When Ca3N2 (tricalcium dinitride) in No. 167 is calculated with r2SCAN, fully quasi-harmonic, the mean linear thermal expansion coefficient at 300 K within the full quasi-harmonic approximation (r2SCAN) is 10.0 ×10⁻⁶ K⁻¹.
When BaS2 (barium disulfide) in No. 15 is calculated with r2SCAN+rVV10, fully quasi-harmonic, the mean linear thermal expansion coefficient at 300 K within the full quasi-harmonic approximation (r2SCAN) is 14.0 ×10⁻⁶ K⁻¹.
When Mn2O6Se in No. 5 is calculated with r2SCAN, the mean linear thermal expansion coefficient at 300 K within the full quasi-harmonic approximation (r2SCAN) is 10.6 ×10⁻⁶ K⁻¹ and the degree of cancellation of the positive CTE contribution by negative thermal expansion (NTE) modes at T = 300 K, calculated with r2SCAN is 6 %.
When hexagonal lanthanum sesquioxide is calculated with r2SCAN, fully quasi-harmonic, the mean linear thermal expansion coefficient at 300 K within the full quasi-harmonic approximation (r2SCAN) is 14.4 ×10⁻⁶ K⁻¹. As measured, it has a linear thermal expansion coefficient of 11.9 10⁻⁶/K (298 to 1053 K).